Calculated properties

r2SCANh gives β-GaInO3 a calculated bandgap of 3.21 eV. In the lab, GaInO3 (C2/m) shows a band gap of 3.3 eV (β-Ga2O3 type, approximate).

r2SCAN predicts that a (111) film of indium (In) (about 10 Å thick, with strontium in place of the outermost indium) has a calculated bandgap of 0.00 eV.

HSE06@PBE gives a sheet of hexagonal MoSeTe (P6_3mc) (layer count 3) (remark: doubtful: the step to a band edge, which was taken from another method's bands, may not hold here) a calculated bandgap of 0.68 eV.

SCAN predicts that monoclinic N3TaW2 (Pm) has a calculated bandgap of 0.00 eV.

SCAN gives a sheet of monoclinic Bi2S3Sb2SeTe2 (Cm) (layer count 2) a calculated bandgap of 0.43 eV.

HSE06 gives a sheet of aluminum nitride (AlN) a calculated bandgap of 4.00 eV.

PBE predicts that the (100) surface of NbCr3C4 (C2/m) (4.8 Å film) has a calculated bandgap of 0.00 eV.

rev-vdW-DF2 gives rhombohedral GeO3Si (R-3) a calculated bandgap of 2.83 eV.